DFT results

P42/nmc-phase ZrO₂ whose cation sites are 3.12% Be and whose O sites are 1.56% vacant, the vacancies compensating the dopant, clamped to the polar phase's (001) plane at -2% biaxial strain, in its own lowest orientation, one quasi-random Zr31BeO63 cell | r²SCAN+rVV10 | Z*(Be), mean 2.02 e | Z*(Zr), mean 5.42 e | Z*(O), mean -2.70 e
P42/nmc-phase Hf₀.₅Zr₀.₅O₂ whose cation sites are 3.12% Be and whose O sites are 1.56% vacant, the vacancies compensating the dopant, clamped to the polar phase's (001) plane at -2% biaxial strain, in its own lowest orientation, one quasi-random Zr16Hf15BeO63 cell | r²SCAN+rVV10 | Z*(Be), mean 2.02 e | Z*(Hf), mean 5.27 e | Z*(Zr), mean 5.37 e | Z*(O), mean -2.65 e